| Compound | Symmetry | System | Functional | Remark | (+/2+) CTL above the VBM [eV] | (+/2+) CTL below the CBM [eV] |
|---|---|---|---|---|---|---|
| rutile titanium dioxide | P42/mnm, No. 136 | Mg_i | DFT-HSE06 | further charges may be stable | 3.23 | 0.17 |